First-principles data

When the Mg(In)–N(O) center in c-In₂O₃ (charge +2, spin 1, on the In site with 6 O at a mean 2.19 Å, about C1 symmetry, nucleus: In with 5 O at 2.10 to 2.17 Å, 3.47 Å from the atom with the most spin) is calculated with DD-PBE0 on HSE06 geometries, the ¹¹⁵In nuclear quadrupole coupling constant is 244 MHz and the atomic spin population (Voronoi partitioning) is 0.006 electrons.
We ran r2SCAN on HSE06 geometries on the In(Sn)–In(Sn) center in tetragonal rutile SnO₂ (charge 0, spin 1, about Cs symmetry, nucleus: In with 6 O at 2.07 to 2.30 Å, part of the defect, 2.25 Å from the atom with the most spin) and found that its ¹¹⁵In nuclear quadrupole coupling constant is 192 MHz and its atomic spin population (Voronoi partitioning) is -0.010 electrons.
When In on Ga's site next to a vacancy of Ga in wurtzite GaN (space group P63mc) (charge 0, spin 3/2, about Cs symmetry, nucleus: In with 4 N at 2.06 to 2.15 Å, part of the defect, 3.22 Å from the atom with the most spin) is calculated with DD-PBE0 on HSE06 geometries, the ¹¹⁵In nuclear quadrupole coupling constant is -148 MHz and the atomic spin population (Voronoi partitioning) is -0.002 electrons.
We ran DD-PBE0 on HSE06 geometries on V(O) in InGaZnO₄ (space group P2/m, monoclinic) (Ga and Zn ordered in rows, charge +1, spin 1/2, on the O site with 3 In and 1 Zn at a mean 2.12 Å, about Cs symmetry, nucleus: In with 5 O at 2.12 to 2.20 Å, with the most spin) (remark: this charge is never the stable one) and found that its ¹¹⁵In nuclear quadrupole coupling constant is 174 MHz and its atomic spin population (Voronoi partitioning) is 0.150 electrons.